## La3Y3Zn3Al2Ga (Imm2)
HSE06 results
density of states within about 0.4 eV of the Fermi level: 0.559 states/eV per atom
energy of mixing from LaYZnAl and LaYZnGa in the F-43m structure: -1.023 meV/atom

## SrMn2F6 (P-31m)
BEEF-vdW results
volume: 16.1 Å³/atom

## BaNiSn3 (I4mm)
r2SCAN+rVV10 results
theoretical band gap: 0.00 eV

## Zr₂Cd (#139)
HSEsol results
lowest optical phonon at the zone centre (negative if imaginary): 101.0 cm⁻¹

## CaAu₃B (#187)
GGA-PBEsol results
energy of formation: -0.10 eV/atom

## Ti4MoWAl6 (C2/m)
r2SCAN+SOC results
density of states within about 0.4 eV of the Fermi level: 0.586 states/eV per atom

## ScPtPdIn (F-43m)
HSE06 results
remark: without LO-TO splitting
top optical phonon: 218 cm-1

## V₃Ag (#223)
r²SCAN results
remark: doubtful
shear modulus (Hill average): 74.61 GPa
Young's modulus (Hill average): 195.7 GPa
elastic constant C11: 319.4 GPa
elastic constant C12: 99.90 GPa
elastic constant C44: 57.36 GPa
Poisson's ratio (Hill average): 0.311

## SnClI (#62)
HSE06 results
theoretical smallest direct gap: 3.158 eV

## In₆NP₄As (#156), P = 1 GPa
r²SCAN results
lowest optical phonon at the zone centre (negative if imaginary): 31.85 cm⁻¹

## ScTi₂PtN (#140)
HSE06 results
remark: doubtful: it includes the strain energy of another functional's geometry
energy of formation: -1.45 eV/atom

## BaHfV2O8 (P-3m1)
PET-OMat-S (machine-learned potential) results
bulk modulus: 63 GPa

## PoAlGaSe4 (I-4)
r2SCAN+D4 results
static permittivity: 13.9

## W₂O₂ClF₅ (#12)
r2SCAN+rVV10 results
remark: doubtful: the cell and its end members may not have kept one structure
energy of mixing from WOF3 and WOCl3 in the Cmcm structure: 53.01 meV/atom

## MgZr₃N₄ (#139)
r²SCAN results
lattice constant a: 4.528 Å
lattice constant c: 9.107 Å
density: 6.295 g/cm³
mean distance to the nearest neighbour: 2.257 Å

## CsRb₂ReO₄ (#82), biaxially strained by +0.8% in the (001) plane
GGA-PBEsol results
volume: 21.7 Å³/atom